Simulation summary

| Formula | Space group | System | Theory | Remark | Result |
|---|---|---|---|---|---|
| cadmium selenide | #186 | wurtzite structure, in shear on (10-10) along [-12-10], other stresses relaxed | PBEsol | not checked against measurements | critical engineering shear strain at the stress peak 28 % |
| monoclinic HfO2 | P21/c | Ta on Hf's site next to interstitial H, net spin 0 μB at charge +2 and 1 μB at charge +1, in a metastable form at charge +1 | r2SCAN | one charge is never the lowest (negative U); the pair isn't bound at some charges; such values missed their lab check | structural relaxation energy of the q = +2 state from the atomic positions of the q = +1 state 0.88 eV; S_HR in charge state +2, from the geometry of charge state +1 15; 1D effective phonon energy ħΩ, charge +2, +2/+1 CCD 51 meV; 1D effective phonon energy ħΩ, charge +1, +2/+1 CCD 47 meV |
| reaction Ru(C6H6)(chd)* → Ru(chd)* + C6H6* on Ru(10-15) precovered with 11.8 H per nm² | - | 1.69 nm² cell, chd: 1,3-cyclohexadiene | harmonic transition-state theory on rev-vdW-DF2 | this method missed its lab check on clean surfaces' barriers; may be too fast, as any rise to the separated fragments isn't counted | log10 of the reactive sticking coefficient at 300 °C, neglecting site blocking by the layer 0.0 |
| c-C(CH₃)(SiCl₃)CHCHCHCH adsorbed on HfSi(210) with Si termination (cell axes b < c < a) | - | - | rev-vdW-DF2 | this method missed its lab check on binding energies | Gibbs adsorption energy within the harmonic approximation at 200 °C and 10 Pa 0.22 eV; Gibbs adsorption energy within the harmonic approximation at 300 °C and 10 Pa 0.53 eV; Gibbs adsorption energy within the harmonic approximation at 400 °C and 10 Pa 0.83 eV |
| A-lanthanum oxide | - | copper replacing lanthanum, charge +2, spin 1, about C1 symmetry, nucleus: La with 7 O at 2.34 to 2.81 Å, 2.72 Å from the atom with the most spin, mean of 2 alike | DD-PBE0 on HSE06 geometries | a lower, rearranged state exists | Voronoi atomic spin population ρ -0.005 electrons |
| CH₂C(O)O* + O* → CHC(O)O* + OH* step on the (100) surface of Rh | - | - | RPBE//rev-vdW-DF2 | - | E_a relative to separately adsorbed reactants 1.31 eV |
| a-In-Zn-O (cation ratio In:Zn = 1:3) | - | O atom (bonded to 2 In and 2 Zn; 4.00 Å from the defect) at interstitial H (charge -1; as H on metal; nearest metals Zn at 1.6 Å, In at 1.9 Å, Zn at 2.7 Å, Zn at 3.0 Å and Zn at 3.1 Å) | r2SCAN | not checked against measurements; a learned potential made the glass; usually not the lowest form at this charge; without the cell's charged background, about 0.2 eV higher per unit of positive charge; with the core hole its sign may differ | initial-state oxygen 1s core-electron binding energy minus its mean value in the film without defects 0.10 eV; change in the atom's initial-state O 1s binding energy on introducing the defect -0.20 eV |
| corundum (alumina) | - | nickel in an interstitial position, net spin 0 μB at charge 0 and 1 μB at charge -1 | DD-r2SCAN | one charge is never the lowest (negative U); from an extrapolated curve; such values missed their lab check | structural relaxation energy of the q = -1 state from the atomic positions of the q = 0 state 1.81 eV; S_HR in charge state -1, from the geometry of charge state 0 46 |
| wurtzite aluminum nitride | - | vacancy–calcium defect pair (V_N–Ca_Al), net spin 1 μB at charge +1 and 0 μB at charge 0 | r2SCAN | such values missed their lab check | emission bandwidth at 0 K for electron capture by a center of charge +1 0.51 eV |
| beta-silicon carbide | - | lithium replacing carbon, charge +1, 2 unpaired electrons, Li relaxed off the site, like an interstitial beside a vacancy, no free-carrier scattering | PBEsol (partly with r2SCAN force constants) + T-matrix and Boltzmann transport | the same calculation in r2SCAN missed its lab check on dopants that give free carriers; the defect's scattering is probably a little low; leaves out scattering by the defect's spin or reorientation; may not be converged in the phonon mesh; from a small supercell, whose images affect the defect strongly; rough, as an atom is too loosely held to be harmonic; sensitive to a small gap between the defect's levels | lattice heat conductivity for 1 × 10¹⁷ defects per cubic centimetre at 300 K 469 W/m·K; 300 K lattice thermal conductivity at a defect density of 1E18 cm-3 416 W/m·K; lattice thermal conductivity at 300 K for a defect concentration of 1 × 10¹⁹ cm⁻³ 254 W/m·K; k_ph (300 K, defect conc. 1e20 cm⁻³) 77.9 W/m·K |
| WF₆ + Ga(CH₃)₃ → W(CH₃)F₅ + Ga(CH₃)₂F ligand-exchange transition state in the gas phase | - | singlet path | ωB97X-V | - | absolute frequency of the imaginary mode 110 cm-1; Hirshfeld charge of the first reactant fragment 0.02 e |
| O vacancy plus H close to the interface between Al₂SiO₅ and the (0001) face of GaN | - | 0.8 Å into the amorphous Al2SiO5 from interface 1, the Ga face, (0001), of GaN against Al2SiO5 | HSE06 | one site in one model; a lower structure may be missing; the passivant doesn't stay bonded at the defect; not checked against measurements | energy required to remove the H atom to a free neutral atom at fixed defect charge +2 0.64 eV; energy cost of removing the bound H as a free atom with the Fermi energy at the valence band edge E_v of GaN 4.75 eV; binding energy relative to an isolated H atom with the Fermi level at midgap of GaN (positive = bound) 3.15 eV |
| reaction cyclo[CCCHCHCH]* → CHCHCCCH* on Co/Si-terminated CoSi₂(110) | - | - | RPBE//rev-vdW-DF2 | not checked against measurements; the surface itself rearranges | reaction energy with each species adsorbed separately 0.62 eV |
| formation of SiCl₃* and H* from SiHCl₃* on the Co/Si-terminated CoSi(100) slab with CO preadsorbed at a surface density of 3.4 nm⁻² | - | 1.17 nm² cell | harmonic transition-state theory on RPBE//rev-vdW-DF2 | an earlier saddle may be higher; may be too fast, as any rise to the separated fragments isn't counted | log10 of the reactive sticking coefficient at 300 °C, neglecting site blocking by the layer -8.1 |
| NH3 on S's site in free-standing monolayer 2H-WS2 | - | - | rev-vdW-DF2 | the same atoms are lower as another defect; not checked against measurements | formation energy when neutral (from N2 gas, H2 gas and α-S) 2.08 eV |
| Si-O bond cleavage in Si((CH₂)₃NH₂)(OH)₂-OSiH₃ by H₃PO₄ in aqueous solution (low-k film or silane monolayer cluster model) | - | 3 further explicit waters, etchant at 1 mol/L, associative path | B3LYP-D4/C-PCM | this method missed its lab check | Gibbs free energy rise ΔG (25 °C, between the two barrier-defining points of ωB97M-V) 65.2 kJ mol⁻¹ |
| interstitial H in amorphous Sn-Zn oxide (Sn:Zn = 2:1) | - | mean over sites, Fermi level at the conduction band minimum, against ½H2 | DD-PBE0 | a learned potential made the glass; not checked against measurements | energy of formation for charge state +1 -0.62 eV; q = -1 formation energy (hydride-only data for q = -1) 1.12 eV |
| amorphous Al₂O₃ film on amorphous InGaZnO₄ | - | O atom (bonded to 3 Al at 1.74 to 1.90 Å; 2.5 Å from the defect's centre; 5.1 Å into the amorphous Al2O3 from the interface) at an O vacancy (charge 0; 5.1 Å into the amorphous Al2O3 from the interface) in a stack | r2SCAN ΔSCF on HSE06 geometries | atoms' shifts narrowly missed their lab check; one small model of the interface | O 1s binding energy shift relative to the average inside the defect-free amorphous Al₂O₃ -0.57 eV |
| gaseous Cu(allyl)2 | - | name: bis(allyl)copper | G0W0@ωB97X-D3(BJ)//ωB97X-D3(BJ) | not checked against measurements | binding energy of occupied level 7, counted from the highest, with levels of like energy grouped 10.3 eV; binding energy of occupied level 8, counted from the highest, with levels of like energy grouped 10.6 eV; binding energy of occupied level 9, counted from the highest, with levels of like energy grouped 10.7 eV; binding energy of occupied level 10, counted from the highest, with levels of like energy grouped 11.0 eV; binding energy of occupied level 11, counted from the highest, with levels of like energy grouped 11.3 eV; binding energy of occupied level 12, counted from the highest, with levels of like energy grouped 12.3 eV |
| amorphous multicomponent oxide with In, Ga and Zn cations in a mole ratio of 5:1:6 | - | mean spectrum of 8 random O atoms, defect-free, quenched sample 6, 1 eV broadening, energy scale calibrated to ZnO's measured peak | LAK with a full core hole on r2SCAN geometries | not checked against measurements; a learned potential made the glass | peak photoabsorption cross section in the single-peaked O K-edge spectrum 0.90 Mb |
| dimerized Si₀.₅Ge₀.₅(100) (2×1) precovered with one H per dimer atom and loaded with an additional 0.8 HCl per nm² | - | recoil ejection of SiCl from the surface, kick along the outward normal to the group SiCl as a whole, which has 1 Si-Si and 2 Si-Ge bonds to the surface and whose Si lies 1.93 Å below the highest atom, 1.22 nm² cell at 0 K, one trajectory after a recoil of 8.763 eV | r2SCAN molecular dynamics | - | maximum substrate atom displacement at the moment of SiCl escape 1.48 Å |
| reaction TiCpCl3* + Si* → TiCpCl2* + SiCl* on Si-terminated C54-TiSi2(111) precovered with 8.8 Si per nm² | - | 1.82 nm² cell | rev-vdW-DF2 | this method missed its lab check on clean surfaces' barriers; the saddle has no imaginary mode on a rigid slab; the surface itself rearranges; the search may have missed a lower arrangement of the layer | E_a relative to separately adsorbed reactants 1.03 eV |
| cluster of 6 Pd atoms on the clean rutile TiO₂(110) surface | - | lowest form found, unreacted with the surface | r2SCAN+rVV10 | this method missed its lab check; depends on the slab's thickness | energy gain per atom on clustering of isolated adatoms (positive if clustering is favourable) 0.99 eV; adatom detachment energy (one atom, final state an isolated adatom) 0.75 eV; average binding energy per atom of the supported cluster, free-atom reference (positive = bound) 2.99 eV; splitting energy into 4-atom + 2-atom adsorbed clusters 1.79 eV; splitting energy into 3-atom + 3-atom adsorbed clusters 1.94 eV |
| (Sr, Mo) co-doped monoclinic HfO₂ (P21/c) with 3.12% Sr and 3.12% Mo on the cation sites | - | stress-free, one quasi-random Hf30SrMoO64 cell | HSE06 | not checked against measurements | theoretical electronic band gap (counting any defect levels) 3.04 eV |
| Si(110):H (1 H per top Si) | - | etch step (*Si)(*SiH)2Si• + IF5(g) → (*Si)(*SiH)2SiF + IF4(g) (the dangling bond taking F from IF5), 1.25 nm² cell | rev-vdW-DF2//r2SCAN+rVV10 | not checked against measurements | reactant adsorption energy (negative if bound) -0.51 eV; ΔE_rxn with reactants and products at infinite separation -1.91 eV |
| gas-phase reaction Ru(NH₂)Cl₃ + NH₃ → Ru(NH₂)₂Cl₂ + HCl | - | - | r2SCAN-D4//ωB97X-D3(BJ) | the same calculation in ωB97M-V missed its lab check on transition metals' reaction enthalpies | ΔH_r(T = 298 K) 12.0 kJ mol⁻¹ |
| palladium | #225 | helium in an interstitial position, another low site, He next to 4 Pd, 1.61 Å from the nearest ideal Pd site | PBEsol on rescaled r2SCAN geometries | not checked against measurements; run without spin, though r2SCAN would give the crystal moments | relative energy E_rel with respect to the site most favoured by r2SCAN (He with 6 neighbouring Pd, no zero-point correction) 0.11 eV |
| the gas-phase protolysis IrF5I + HI → IrF4I2 + HF | - | - | ωB97X-D3(BJ) | - | length of the newly formed H–F bond in the second product 0.93 Å; Mayer bond order of the new H-F bond in the second product 0.97 |
| the aqueous cleavage of the Si-O bond of Si(OH)F2-OSi(OH)3 (a cluster model of SiO2) by HO2⁻ (keeping its O-O bond) | - | 3 further explicit waters, etchant at 1 mol/L, associative path | PBE0-D3(BJ)/SMD//B3LYP-D4 | this method missed its lab check | free energy of activation ΔG_act (25 °C, max. rise from reactants or any prior minimum, even off-path) 77.3 kJ mol⁻¹; base-10 logarithm of the per-bond Eyring rate in s⁻¹ at 25 °C and an etchant concentration of 1 mol L⁻¹ -0.8 |
| amorphous multicomponent oxide with In, Ga and Zn cations in a mole ratio of 4:1:1 | - | In atom (bonded to 5 O; 2.84 Å from the defect) at an O vacancy (charge 0; the missing O was bonded to 4 In; nearest metals In at 1.8 Å, In at 2.1 Å, In at 2.2 Å, In at 2.8 Å and In at 3.5 Å) | r2SCAN | such values missed their lab check, which had only other elements; a learned potential made the glass; includes a lasting rearrangement of the glass | C_Q (e²qQ/h) of ¹¹⁵In -204 MHz; electric field gradient asymmetry parameter 0.89 |
| Mn(SiH₃)(CO)₅ → Mn(SiH₃)(CO)₄ + CO (gas phase) | - | - | B2GP-PLYP-D3(BJ)//ωB97X-D3(BJ) | not checked against measurements | bond cleavage energy at 0 K 2.39 eV |
| a-Ga-Zn-O (cation ratio Ga:Zn = 5:1) | - | O atom (bonded to 3 Ga; 3.54 Å from the defect) at interstitial H (charge +1; as a hydroxyl; nearest metals Ga at 2.5 Å, Ga at 2.6 Å, Ga at 3.1 Å, Ga at 3.4 Å and Ga at 3.5 Å) | r2SCAN | not checked against measurements; a learned potential made the glass; without the cell's charged background, about 0.2 eV higher per unit of positive charge; with the core hole its sign may differ | initial-state oxygen 1s core-electron binding energy minus its mean value in the film without defects 0.10 eV; change in the atom's initial-state O 1s binding energy on introducing the defect 0.20 eV |